W2Mo2S7Se (Pm), neutral S vacancy (site 3 of 7), 24-atom cell, from the pure elements by PET-OMat-S+D3(BJ) (machine-learned potential) => E_f 3.50 eV
CaAg (No. 63), neutral Ca vacancy defect, Ag-rich limit, 24-atom supercell by PBEsol => E_f 1.51 eV
FeCo3 (No. 15), (001) face, t_film = 4.0 Å by LDA => electronic DOS in a window of about ±0.2 eV centered on the Fermi energy 1.085 states/eV per atom, spin polarization near EF -53.06 %, largest local magnetic moment (spin contribution) 2.538 μ_B
AuAg9In2 (P4/mmm), neutral In-on-Ag antisite (site 2 of 4), 24-atom cell, from the pure elements by r2SCAN => E_f 0.25 eV
LaFe2Ge2 (I4/mmm), (101) surface, 3.8 Å film by r2SCAN (remark: doubtful: it includes the strain energy of another functional's geometry) => γ_surf 1.62 J/m²
RbBaI3 (No. 62) by LDA (remark: doubtful: it includes the strain energy of another functional's geometry) => ΔHf -2.01 eV per atom
half-Heusler HfNiSi, (110) face, t_film = 4.0 Å by PBEsol => γ_surf 2.40 J/m²
TiSiC2 (P63mc), (10-10) surface, 13.8 Å film by LDA => conduction band minimum below the vacuum level 3.26 eV
2H-MoTe2 (No. 194), Bi substitutional on Mo, 1 in every 8 substituted by r²SCAN+rVV10 => ΔE_sub 3.43 eV
Si3GeSn2 (No. 119) by PBEsol => volume 25.0 Å³ per atom
Ga3AlAs4 (No. 156), neutral Al antisite on the Ga site (site 2 of 3), periodic cell with 32 atoms by PBE => average displacement of first-nearest-neighbor atoms away from the defect site -0.007 Å, maximum host-atom displacement 0.009 Å
GeSi3C3Sn (P3m1), (11-20) surface, 6.7 Å film by LDA => calculated minimum vertical band gap 0.587 eV
TiCrC2 (No. 166), (11-20) face, t_film = 7.3 Å by r2SCAN => γ_surf 2.98 J/m²
Ga3Al2P4As (No. 160) by r²SCAN+D3(BJ)-ATM => mh* (harmonic average over directions) 0.253 m_0
RhCo (R-3m), (10-10) surface, 3.8 Å film by PBE => γ_surf 2.25 J/m²
TaWMo2 (Cmm2), (010) surface, 9.1 Å film by MACE-MPA-0 (machine-learned potential) => γ_surf 2.87 J/m²